DFT results

Crystal	System	Functional	²⁷Al nuclear quadrupole coupling constant (NQCC) [MHz]	Spin density integrated over the atom's Voronoi cell [electrons]
wurtzite aluminium nitride	titanium–yttrium defect pair (Ti_{Al}–Y_{Al}), charge -1, spin 1, about Cs symmetry, nucleus: Al with 4 N at 1.85 to 1.92 Å, 2.87 Å from the atom with the most spin, mean of 2 alike	PBEsol on HSE06 geometries	1.68	0.025